According to r2SCAN+rVV10, the ligand transfer F* + SiCl4 → Cl* + SiFCl3, which hands Cl to the added Zr atom (originally bonded to 6 F; already with 1 Cl in place of as many F) on (100) surface of β-ZrF$_4$ with one ZrF$_4$ unit added (surface area of 1.54 nm² per cell) has a Cl-Zr distance at the transition state (a bond that the reaction forms) of 2.58 Å, a Si-F distance at the transition state (a bond that the reaction forms) of 1.86 Å, a Si-Cl distance at the transition state (a bond that the reaction breaks) of 2.28 Å, a F-Zr distance at the transition state (a bond that the reaction breaks) of 2.10 Å and a lower bound on the transition state's imaginary frequency of 40 cm-1.
According to r2SCAN+rVV10, the ligand transfer F* + TiCl4 → Cl* + TiFCl3, which hands Cl to a top Zr atom (originally bonded to 5 F and 3 O; already with 2 Cl in place of as many F) on fluorinated monoclinic ZrO2(-111), with 18.0 F per nm² (1.33 nm² cell) (remark: other bonds change too; the saddle covers only part of the step; the starting surface has a lower form; the surface is metastable, as it has a lower form) has a Cl-Zr distance at the transition state (a bond that the reaction forms) of 4.35 Å, a Ti-F distance at the transition state (a bond that the reaction forms) of 2.41 Å, a Ti-Cl distance at the transition state (a bond that the reaction breaks) of 2.54 Å, a F-Zr distance at the transition state (a bond that the reaction breaks, shorter of two) of 2.20 Å, a F-Zr distance at the transition state (a bond that the reaction breaks, longer of two) of 2.27 Å and a lower bound on the transition state's imaginary frequency of 71 cm-1.